Computed values

Compound & System & Method & Remark & Result \\
\hline
a-Al₂O₃/a-InGaZnO₄ stack & O vacancy with added N (charge +4; spin moment 1 μB; 0.4 Å into the amorphous Al2O3 from the interface; nearest its centre are N at 0.0 Å, O at 1.3 Å and O at 1.5 Å) in a stack & PBEsol on HSE06 geometries & atoms' shifts narrowly missed their lab check; one small model of the interface; includes a wider rearrangement of the stack; an unsure alignment; atoms move off their sites; the passivant doesn't stay bonded at the defect & defect-induced initial-state Al 2p CLS of a single atom at 2.8 Å from the centre of the defect 1.52 eV; defect-induced initial-state O 1s CLS of a single atom at 3.1 Å from the centre of the defect 0.36 eV; defect-induced initial-state In 3d CLS of a single atom at 3.2 Å from the centre of the defect 0.67 eV; defect-induced initial-state Ga 2p CLS of a single atom at 3.3 Å from the centre of the defect 0.79 eV; defect-induced initial-state O 1s CLS of a single atom at 3.3 Å from the centre of the defect 0.98 eV; defect-induced initial-state In 3d CLS of a single atom at 3.5 Å from the centre of the defect 0.54 eV \\
(001)-oriented monoclinic HfO₂ between (001)-oriented Ti₃AlC electrodes & interstitial C (0.5 Å outside the electrode's outer plane; nearest its centre are C at 0.0 Å, Al at 2.0 Å and Al at 2.0 Å) in a stack & PBEsol on r²SCAN geometries & atoms' shifts narrowly missed their lab check; one small model of the interface; the stack's own moments are left out & defect-induced Al 2p XPS binding energy shift in the initial-state approximation for the one atom of the lower-valued of 2 types located 2.0 Å from the center of the defect 0.00 eV; initial-state contribution to the defect-induced Al 2p binding-energy shift ΔEB of an individual atom 2.0 Å from the defect center (algebraically higher of 2 distinct shifts at that distance) 0.06 eV; defect-induced initial-state Ti 2p binding-energy shift averaged over 2 atoms 2.2 Å from the defect center -0.09 eV; defect-induced initial-state Ti 2p CLS of a single atom at 2.3 Å from the centre of the defect -0.02 eV; defect-induced initial-state Hf 4f CLS of a single atom at 2.6 Å from the centre of the defect 0.08 eV; defect-induced O 1s XPS binding energy shift in the initial-state approximation for the one atom of the lower-valued of 2 types located 2.9 Å from the center of the defect -0.25 eV \\
a-Al₂O₃/a-InGaZn₄O₇ stack & Zn on Al's site (charge -1; 5.2 Å into the amorphous Al2O3 from the interface; nearest its centre are Zn at 0.0 Å, O at 1.9 Å and O at 1.9 Å) in a stack & PBEsol on HSE06 geometries & atoms' shifts narrowly missed their lab check; one small model of the interface & defect-induced Al 2p XPS binding energy shift in the initial-state approximation for the one atom of the lower-valued of 2 types located 3.2 Å from the center of the defect -0.58 eV; initial-state contribution to the defect-induced Al 2p binding-energy shift ΔEB of an individual atom 3.2 Å from the defect center (algebraically higher of 2 distinct shifts at that distance) -0.49 eV; defect-induced initial-state O 1s CLS of a single atom at 3.3 Å from the centre of the defect -0.35 eV; defect-induced initial-state O 1s CLS of a single atom at 3.4 Å from the centre of the defect -0.30 eV; defect-induced initial-state Al 2p CLS of a single atom at 3.4 Å from the centre of the defect -0.32 eV; defect-induced initial-state Al 2p CLS of a single atom at 3.5 Å from the centre of the defect -0.32 eV \\